Computed values

r2SCAN+rVV10 gives an originally pristine β-phase Si3N4(10-10) surface that has adsorbed 3.0 HF per square nanometer (surface area of 1.32 nm² per cell) (remark: a rebuilt layer, which a real surface needn't reach) a highest occupied level of the slab's upper half (relative to vacuum) of -6.00 eV and a lowest unoccupied level of the slab's upper half (relative to vacuum) of -2.52 eV.

transition-state theory on HSE06-D3(BJ)//r2SCAN+rVV10 predicts that the reaction SiCl3CH3(g) → SiCl2CH3* + Cl* (dissociative adsorption) at two neighbouring atoms of a step's edge (bare Si and bare Si) on otherwise H-covered 4H-SiC(000-1) with bilayer steps (2.62 nm² cell) (remark: r2SCAN+rVV10 missed its lab check on barriers; a barrierless path may exist; a higher saddle may lie on the way; a spin crossing wasn't calculated; a structure isn't fully relaxed) has a log10 of the rate constant of crossing the barrier in s⁻¹ (from the adsorbed state, 1100 °C) of 11.4, a log10 of the rate constant of crossing the barrier in s⁻¹ (from the adsorbed state, 1350 °C) of 11.6 and a log10 of the rate constant of crossing the barrier in s⁻¹ (from the adsorbed state, 1600 °C) of 11.7.

r2SCAN + T-matrix and Boltzmann transport gives tellurium incorporated on the arsenic sublattice in ZB GaAs ([defect] = 1×10²⁰ cm⁻³, q = +1, ignoring scattering from mobile carriers) (remark: this method missed its lab check on dopants that give free carriers; the defect's scattering is probably a little low) a reduction of the lattice thermal conductivity at 300 K of 24 % and an added thermal resistivity at 300 K of 7.4 m K/kW.

RPBE gives a single Mo adatom on two layers of pseudomorphic Ru on Ir(111) (remark: not checked against measurements; the added element's arrangement is assumed) a hopping diffusion barrier in the easiest direction of 0.534 eV.